formula & space group & functional & electron band mass [m_0] \\
\hline
C$_{28}$H$_{20}$N$_{4}$O$_{10}$ & P$\bar{1}$ & r²SCAN+rVV10 & 13.00 \\
Ag1 Se2 Y1 & R$\bar{3}$m & r²SCAN+rVV10 & 0.33 \\
Cu2 S1 Se3 Si1 Zn1 & Cm & r2SCAN & 0.17 \\
Br6 Hg1 Sn2 & C2/m & r²SCAN+rVV10 & 1.20 \\
CeUH2Br4 & P-6m2 & r²SCAN+rVV10 & 39.00 \\
SrCd3(CO3)4 & R32 & r2SCAN & 0.68 \\
Br1 In1 O3 Te1 & P2$_{1}$/c & r²SCAN+rVV10 & 0.97 \\
Ca1 Eu1 I4 & P2/m & r²SCAN+rVV10 & 0.62 \\
KBaPSe4 & Pnma & r²SCAN+rVV10 & 0.67 \\
Cu1 F8 Sr1 Zn2 & Cmmm & r2SCAN & 48.00 \\
Cl6 In2 Np1 Tl1 & C2/m & r²SCAN+rVV10 & 1.50 \\
C$_{6}$H$_{6}$IKO$_{4}$S & P2$_{1}$/c & r²SCAN+rVV10 & 6.00 \\